compound & space group & case & method & result \\
\hline
PdIn & Pm-3m & V substituting for In, 1 in 16 & r2SCAN & density of states within about 0.4 eV of the Fermi level 0.400 states/eV per atom; spin polarisation near the Fermi level 13.79 %; largest spin moment on one atom 2.664 μB \\
Cu3 Nb1 S3 Se1 & #160 & neutral Nb vacancy, 32-atom supercell, elemental reference states & r2SCAN & formation energy 6.04 eV \\
Cl4 Sr1 Zn1 (001) & #88 & 3.6 Å thick & r2SCAN & calculated smallest direct gap 5.450 eV \\
Cd1 Hg3 Se2 Te2 (112̄0) & #160 & 8.9 Å thick & BEEF-vdW & electron affinity 4.62 eV \\